DFT results

* non-crystalline InGaZnO$_4$ formed by cooling at 270 kelvin per picosecond, O atom (bonded to 2 Ga and 2 Zn; 2.70 Å from the defect) at an O vacancy (charge 0; the missing O was bonded to 1 In and 3 Zn; nearest metals In at 1.4 Å, Zn at 1.7 Å, Zn at 2.1 Å, Zn at 2.4 Å and Ga at 3.7 Å): r²SCAN (remark: not checked against measurements; a learned potential made the glass; with the core hole its sign may differ) initial-state O 1s binding-energy shift (relative to its element's mean in the defect-free film) 0.22 eV, initial-state O 1s binding-energy shift (relative to the same atom without the defect) 0.36 eV